Crystal & Space group & System & Functional & Remark & Result \\
\hline
otherwise unpassivated Al0.25Ga0.75N(10-10) surface & - & reaction Mg(C5H5)2(g) + NH2* → NH(MgC5H5)* + C5H6(g) (exchange with a surface group; the two bonds swap partners) at a surface Ga atom, neighbouring N capped by H, 1.29 nm² simulation cell & transition-state theory on RPBE//r²SCAN+rVV10 & not checked against measurements; a higher saddle may lie on the way; crowded by its periodic images; one random arrangement of the alloy; the saddle covers only a later part of the step & log10[k(700 °C)/s⁻¹], starting from the first state of the path 5.5; log10[k(900 °C)/s⁻¹], starting from the first state of the path 6.8; log10[k(1100 °C)/s⁻¹], starting from the first state of the path 7.8 \\
the aqueous cleavage of the Sn-O bond of Sn(OH)3-OGa(OH)2(H2O) (a cluster model of an oxide of In, Ga, Zn or Sn, such as IGZO or ITO) by acid hydrolysis with H3O⁺ & - & 3 further explicit waters, etchant at 1 mol/L, hydrolysis & PBE0-D3(BJ)/SMD//B3LYP-D4 & this method missed its lab check; includes the metal's uptake of water; the metal may hold too few waters; forms with a further bridge, which can be much lower, were left out & G_rel of the reactant complex (RC) at 25 °C, with the infinitely separated reactants set to zero -57.7 kJ mol⁻¹; Gibbs energy of the transition state relative to the separated reactants (Sn-O breaks and H transfer, 25 °C) -23.7 kJ/mol; ΔG of the product complex vs. separated reactants (25 °C) -50.8 kJ mol⁻¹ \\
N_O defect in a-In-Ga-Zn-O with a cation ratio of In:Ga:Zn = 5:1:6 & - & at an O site with original Zn–O bonds of 2.02 and 2.03 Å and In–O bonds of 2.17 and 2.19 Å & HSE06 (relaxed in HSE06) & a learned potential made the glass; not checked against measurements, and a related check on crystals missed; one site in one model & reaction energy E_r for occupying the vacant O site from ½N2 (charge state going from 0 to -1, electron chemical potential at the CBM, negative if downhill) 1.09 eV; reaction energy E_r for occupying the vacant O site from ½N2 (charge state going from +2 to -1, electron chemical potential at the CBM, negative if downhill) 1.47 eV \\
surface reaction cyclo[C(CH)CHCHCHCHCH](ads) → cyclo[C(C)CHCHCHCHCH](ads) + H(ads) on Mo(110) & - & - & optB88-vdW//rev-vdW-DF2 & not checked against measurements & ΔE_rxn (species adsorbed separately) -0.24 eV \\
non-crystalline In–Ga–Zn oxide with [In]:[Ga]:[Zn] = 2:2:1 & - & O atom (bonded to 2 In and 1 Ga; 2.87 Å from the defect) at interstitial H (charge +1; as a hydroxyl; nearest metals Ga at 2.4 Å, In at 2.5 Å, Ga at 2.5 Å, Zn at 2.6 Å and Ga at 2.9 Å) & r2SCAN meta-GGA & not checked against measurements; a learned potential made the glass; without the cell's charged background, about 0.2 eV higher per unit of positive charge; with the core hole its sign may differ & initial-state oxygen 1s core-electron binding energy minus its mean value in the film without defects 0.04 eV; O 1s BE shift (initial state only, same atom, defective minus pristine) 0.06 eV \\
gas-phase TS for protolytic formation of In(CH3O)(CH3)2 from In(CH3)3 and CH3OH with release of CH4 & - & reaction path with 2S+1 = 1 & ωB97X-D3(BJ) & - & r(H–C) for the bond being formed 1.44 Å; forming-bond H-C Mayer BO 0.47 \\
gas-phase reaction MoCpH(CO)3 + NH3 → MoH(NH2)(CO)3 + CpH & - & - & transition-state theory on PBE0-D3(BJ) & not checked against measurements; the saddle lies below the separated products; the barrier from the reactants' complex may be much higher & log10(k′/s⁻¹), with k′ the pseudo-first-order rate constant at 100 Pa co-reactant and 200 °C -19.0; log10(k′/s⁻¹), with k′ the pseudo-first-order rate constant at 100 Pa co-reactant and 300 °C -15.3; log10(k′/s⁻¹), with k′ the pseudo-first-order rate constant at 100 Pa co-reactant and 400 °C -12.7 \\
the gas-phase dissociative electron attachment e⁻ + SiH2(OEt) → SiH2 + OEt⁻ & - & - & B2GP-PLYP-D3(BJ)//ωB97X-D3(BJ) & not checked against measurements & thermochemical threshold at 0 K 2.20 eV \\
gas-phase reaction AlMe2Et → AlMeEt + Me & - & - & a collision-limit estimate on r²SCAN-D4//PBE0-D3(BJ) & not checked against measurements & log10 of the upper-bound first-order rate constant (s⁻¹) in the high-pressure limit at 200 °C -17.9; log10 of the upper-bound first-order rate constant (s⁻¹) in the high-pressure limit at 300 °C -11.8; log10 of the upper-bound first-order rate constant (s⁻¹) in the high-pressure limit at 400 °C -7.4 \\
densified amorphous SiO2 network & - & one Ne atom, at the minimum-energy site of one simulation cell, centre 2.63 Å from the closest atom of the guest-free glass, closest contact Ne···O = 2.71 Å & r²SCAN+rVV10 & not checked against measurements; the glass is a bond-switching model & dissolution energy (referenced to the free gas, negative if favorable) -0.08 eV; zero-point correction to the dissolution energy 0.02 eV \\
CaZn2 & P63/mmc & r2SCAN structure & DFT (PBEsol) & - & Sharvin conductance per unit area through the (0001) plane 0.481 ×10¹⁵ S/m²; Sharvin conductance per unit area through the (10-10) plane 0.488 ×10¹⁵ S/m²; Sharvin conductance per unit area through the (11-20) plane 0.511 ×10¹⁵ S/m²; Sharvin conductance per unit area through the (10-11) plane 0.521 ×10¹⁵ S/m² \\
amorphous InGaZnO4 of low density (4.75 g/cm³) & - & Zn atom (bonded to 4 O; 3.23 Å from the defect) at an O vacancy holding one H (charge +1; as H on metal; the missing O was bonded to 1 In and 2 Ga; nearest metals In at 2.0 Å, Ga at 2.7 Å, Ga at 2.9 Å, Zn at 3.2 Å and Zn at 3.3 Å) & HSE06 on r²SCAN geometries & such values missed their lab check; a learned potential made the glass; includes a lasting rearrangement of the glass; the sign means little, as η is near 1 & C_Q (e²qQ/h) of ⁶⁷Zn -29.2 MHz \\
a-HfO2 slab with 6.7 surface OH per nm² & - & tetrakis(dimethylamido)hafnium adsorbed on a full inhibitor layer of methoxytrimethylsilane (bound by SiMe3(OMe) + H* → SiC3H9* + CH4O; 2.5 per nm²), less one molecule per cell,, A = 1.19 nm², P = 10 Pa & transition-state theory on optB88-vdW//r²SCAN+rVV10 & not checked against measurements; one patch of a glass that a learned potential made; with estimated vibrations & log10 of the equilibrium fractional coverage by the intact molecule at 250 °C, ignoring reactions -4.0 \\
the reaction CH3C* → CH2C* + H* on Al-terminated Al3Ti(110) & - & - & harmonic transition-state theory on optB88-vdW//rev-vdW-DF2 & the same calculation in rev-vdW-DF2 missed its lab check on barriers & log10(k_f/s⁻¹) at 200 °C 6.5; log10(k_f/s⁻¹) at 300 °C 7.6; log10(k_f/s⁻¹) at 400 °C 8.3; base-10 logarithm of the per-site reverse rate constant in s⁻¹ at 300 °C and unit coverages 9.3 \\
free-standing monolayer 1H-WSe2 with O in place of one Se of the upper face & - & in-plane supercell, number of atoms = 81 & r²SCAN+rVV10 & - & highest filled level relative to the vacuum (upper face) -5.39 eV; lowest empty level relative to the vacuum (upper face) -3.72 eV \\
Mo solute atom in the Σ9 (221)/[1-10] symmetric tilt GB of face-centred cubic Cu & - & solute coverage of one atom per 0.77 nm² & r2SCAN meta-GGA & only its sign was checked against measurements & Rice-Wang embrittlement energy per solute atom, signed negative for embrittlers and positive for cohesion enhancers, solute at its lowest-energy site on either fracture surface 0.01 eV; change in work of separation per unit area (solute at its most stable site on either fracture surface) 0.00 J m-2 \\
bare, unpassivated (110) RuAl & - & surface Ru atom (bonded to 6 Al and 4 Ru, and to S of the adsorbate; 0.1 Å above the adsorbate-free surface's top heavy atom) beside reacted BuSH (split into C4H9S (on Ru) and H (on Ru)), surface concentration Γ = 1.00 nm⁻² & PBEsol ΔSCF on r²SCAN+rVV10 geometries & its lab check passed, but had no case like this; other products may be lower & Ru 3d5/2 binding energy shift relative to the substrate peak 0.29 eV \\
W & Im-3m & S on W's site & PBEsol + defect scattering theory & spin-orbit coupling would change it & residual resistivity per atomic percent in the dilute limit 9.06 μΩ cm per at.% \\
Ir & Fm-3m & Si impurity & RPBE on r²SCAN geometries & the same calculation in r2SCAN missed its lab check on differences between solutes & equilibrium activation enthalpy of vacancy-assisted diffusion, with its most stable site as the zero of energy 2.89 eV \\
C & Fd-3m & Cl_C, charge +2, spin 1/2, about C3v symmetry, nucleus: C with 4 C at 1.52 to 1.55 Å, 2.28 Å from the atom with the most spin, mean of 3 alike & DD-PBE0 on HSE06 geometries & - & ¹³C Fermi contact term a 28.4 MHz; ¹³C anisotropic hyperfine parameter b (A∥ = a + 2b) 3.13 MHz; spin density integrated over the atom's Voronoi cell 0.027 electrons \\
otherwise H-passivated (110) surface of Si & - & band of the wag of SiH2 bonded to Ge and Si (one mode per cell) at the reacting site after the step Si2H6(g) → Si2H5* + H* (at two bonded surface atoms (bare Ge and bare Ge)), supercell cross-section 1.3 nm² & rev-vdW-DF2 & the product may have lower forms & harmonic vibrational frequency 698 cm⁻¹ \\
Ge-doped tetragonal Hf0.5Zr0.5O2 (P42/nmc) with 9.38% of the cation sites substituted & - & stress-free, Zr15Hf14Ge3O64 SQS supercell, one configuration & DFT (PBEsol) & the same calculation in r2SCAN+rVV10 missed its lab check; functionals disagree widely & mean strain-clamped static permittivity, electronic plus ionic 49.5; lowest principal low-frequency permittivity at constant strain, electronic plus ionic 19.8; intermediate principal low-frequency dielectric constant at constant strain, ionic plus electronic 50.5; highest principal static relative permittivity at constant strain 78.2 \\
process SiH2FI(g) + e⁻ → SiH2F(g) + I⁺(g) + 2e⁻ & - & - & ωB97M-V//ωB97X-D3(BJ) & not checked against measurements & thermochemical threshold at 0 K 13.59 eV \\
the gas-phase reaction Ru3(CO)12 → Ru3(CO)11 + CO & - & - & rev-vdW-DF2//PBE0-D3(BJ) & the same calculation in ωB97M-V missed its lab check & molar reaction enthalpy at 298 K 145.3 kJ mol⁻¹ \\
HCl-adsorbed hydroxylated hexagonal La2O3(0001) (6.7 HCl nm⁻², rearranged OH termination) & - & 1.20 nm^2 surface supercell & r²SCAN+rVV10 & a rebuilt layer, which a real surface needn't reach; from a provisional projection & mean ICOHP of the intact O–La back bonds before modification, for surface O bonded to 1 H of the added atoms -3.60 eV; ICOHP_avg,after of retained O–La back bonds for surface O coordinated by 1 added H -2.55 eV \\
PbTaSe2 & P-6m2 & DFT-r2SCAN optimised crystal structure & HSE06 + Boltzmann transport with a constant mean free path & the same calculation in r2SCAN missed its lab check; the lattice has imaginary phonons at 295 K in one or more functionals; a component's sign depends on the scattering that is assumed; so anisotropic that a polycrystal's value can lie far from the mean & weak-field ordinary Hall coefficient at 295 K with the magnetic field along the a axis 5.20 ×10⁻¹⁰ m³/C; weak-field ordinary Hall constant at 295 K for a c-axis field (positive if hole-like) 3.05 ×10⁻¹⁰ m³/C; orientation-averaged normal Hall coefficient at 295 K (low field, negative for n-type conduction) 4.48 ×10⁻¹⁰ m³/C \\
HF adsorbed on the Co/Si-terminated CoSi(100) surface & - & - & detailed balance with unit sticking on rev-vdW-DF2 & this method missed its lab check on binding energies & log10 k_des (s⁻¹) at 200 °C 11.6; log10 k_des (s⁻¹) at 300 °C 12.0; log10 k_des (s⁻¹) at 400 °C 12.2 \\
non-crystalline In–Ga–Zn oxide with [In]:[Ga]:[Zn] = 1:2:1 & - & Ga atom (neighbours O at 1.84, 1.84 and 1.86 Å; H at 1.66 Å; nearest metal In at 3.01 Å; 1.66 Å from the defect) at an O vacancy holding one H (charge +1; as H on metal; the missing O was bonded to 1 In, 1 Ga and 1 Zn; nearest metals Ga at 1.8 Å, In at 2.1 Å, Zn at 2.5 Å, Ga at 2.8 Å and Zn at 3.4 Å) & LAK on r²SCAN geometries & such values missed their lab check; a learned potential made the glass & ⁷¹Ga QCC (C_Q) 13.2 MHz; quadrupolar asymmetry 0.59 \\
lone Al atom on a substrate-free pristine 1H-MoTe2 single layer & - & at the top of the penetration barrier & r²SCAN+rVV10 & - & absolute out-of-plane displacement from the sheet mid-plane 2.23 Å; Bader charge on the Al atom 1.66 e; local magnetic moment on the Al atom from Hirshfeld partitioning 0.30 μ_B; net spin moment 1 μ_B; nearest-neighbor Al–Te distance 2.46 Å; nearest-neighbor Al–Mo distance 2.55 Å \\
non-crystalline In–Ga–Zn oxide with [In]:[Ga]:[Zn] = 1:3:2 & - & O atom (bonded to 2 Ga and 1 Zn at 1.82 to 1.99 Å), melt-quench model no. 5, without defects & LAK on r²SCAN geometries & such values missed their lab check; a learned potential made the glass & C_Q(¹⁷O) 4.19 MHz \\
Ta-doped β-Ga2O3 (C2/m, 4.17% of Ga sites substituted, 1.6×10²¹ cm⁻³) & - & neutral dopant in a periodic supercell, site coordinated by 6 O, undoped r2SCAN lattice parameters, without SOC & LAK on r²SCAN geometries & the same calculation in HSE06 missed its lab check & rigid-band electron optical mass along [100] of the dopant-free host at the same carrier concentration 0.498 m₀; rigid-band optical effective mass of the undoped host along the b axis at the same electron density 0.478 m₀; m*_opt ⊥ ab (rigid-band model of the undoped host at the same electron density) 0.475 m₀ \\
gaseous SiHMe2Cl & - & name: chlorodimethylsilane & CCSD(T)//ωB97X-D3(BJ) & not checked against measurements; the ion is at best metastable & vertical photodetachment energy of the anion 1.75 eV \\